Ba3Pt4In4 (Immm, #71)
functional: DFT-r2SCAN
ε″ (interband, 0.5 eV): 48
ε″ (interband, 0.75 eV): 28
ε″ (interband, 1 eV): 26
ε″ (interband, 1.25 eV): 21
ε″ (interband, 1.5 eV): 16
ε″ (interband, 2 eV): 15

V4MoFe3 (Pmmm, #47)
functional: DFT-r2SCAN
ε″ (interband, 3 eV): 24
ε″ (interband, 5 eV): 9.8

MgRh2In2 (Imma, #74)
functional: DFT-r2SCAN
ε″ (interband, 3 eV): 8.3
ε″ (interband, 5 eV): 7.7

type-I clathrate Ba4Si23
functional: DFT-r2SCAN
ε″ (interband, 3 eV): 21
ε″ (interband, 5 eV): 12

Zr4RuRh3 (P4/mmm)
functional: DFT-r2SCAN
ε″ (interband, 3 eV): 13
ε″ (interband, 5 eV): 12

Y3SbSe2 (P-3m1, #164)
functional: r²SCAN+rVV10
ε″ (interband, 3 eV): 5.7
ε″ (interband, 5 eV): 6.5

MgAg2In (P6_3/mmc, #194)
functional: DFT-r2SCAN
ε″ (interband, 0.5 eV): 18
ε″ (interband, 0.75 eV): 14
ε″ (interband, 1 eV): 9.5
ε″ (interband, 1.25 eV): 9.7
ε″ (interband, 1.5 eV): 15
ε″ (interband, 2 eV): 32

Hf4MnZn3 (P4/mmm)
functional: DFT-r2SCAN
ε″ (interband, 0.5 eV): 41
ε″ (interband, 0.75 eV): 25
ε″ (interband, 1 eV): 21
ε″ (interband, 1.25 eV): 24
ε″ (interband, 1.5 eV): 20
ε″ (interband, 2 eV): 27

SrPd3Ag2 (P6/mmm)
functional: DFT-r2SCAN
ε″ (interband, 0.5 eV): 14
ε″ (interband, 0.75 eV): 14
ε″ (interband, 1 eV): 25
ε″ (interband, 1.25 eV): 28
ε″ (interband, 1.5 eV): 27
ε″ (interband, 2 eV): 17

Zr2CuGa3 (Fmmm, #69)
functional: DFT-r2SCAN
ε″ (interband, 3 eV): 16
ε″ (interband, 5 eV): 12

LaCo2Ga9 (P6/mmm, #191)
functional: DFT-r2SCAN
ε″ (interband, 3 eV): 24
ε″ (interband, 5 eV): 12

Y2ScPd3 (P-3m1, #164)
functional: DFT-r2SCAN
ε″ (interband, 3 eV): 4.5
ε″ (interband, 5 eV): 9.8

HfZr2B6 (P6/mmm)
functional: DFT-r2SCAN
ε″ (interband, 3 eV): 14
ε″ (interband, 5 eV): 8.1

PaPtBe (P6_3/mmc, #194)
functional: DFT-r2SCAN
ε″ (interband, 3 eV): 17
ε″ (interband, 5 eV): 12

Ti3Rh2Pd2 (C2/m, #12)
functional: DFT-r2SCAN
ε″ (interband, 0.5 eV): 62
ε″ (interband, 0.75 eV): 55
ε″ (interband, 1 eV): 44
ε″ (interband, 1.25 eV): 32
ε″ (interband, 1.5 eV): 27
ε″ (interband, 2 eV): 23

Rh2Zn5 (R-3m)
functional: DFT-r2SCAN
ε″ (interband, 0.5 eV): 17
ε″ (interband, 0.75 eV): 27
ε″ (interband, 1 eV): 27
ε″ (interband, 1.25 eV): 24
ε″ (interband, 1.5 eV): 22
ε″ (interband, 2 eV): 14